Calculated properties

Task: estimate the LDA result for a sheet of ordered MnSe₀.₅Te₀.₅.
Answer: magnetic moment per atom 0.63 μB per atom

Task: estimate the WC result for a sheet of FeCl2 (on the lattice of FeBr2).
Answer: magnetic moment per atom 1.33 μB per atom

Task: estimate the LDA result for a sheet of MnC2N2S2.
Answer: magnetic moment per atom 0.14 μB per atom

Q: What does PBEsol give for layered lithium nickel dioxide [R3̄m, #166] ((0001)-plane biaxial strain: +0.8%)?
A: The magnetic moment per atom is 0.25 μB per atom.

Q: What does PBE give for Co4N [Pm-3m]?
A: The magnetic moment per atom is 1.27 μB per atom.

Q: What does PBEsol give for CoPtSi [Pm, #6] (constrained to the PtPdSi lattice)?
A: The magnetic moment per atom is 0.31 μB per atom.

Q: What does LDA give for SrCaVO4 [I4mm] (+4.5% shear strain between [110] and [001])?
A: The magnetic moment per atom is 0.11 μB per atom.

Task: estimate the r²SCAN result for GdKMo₂O₆ [P4/mmm, #123].
Answer: magnetic moment per atom 0.69 μB per atom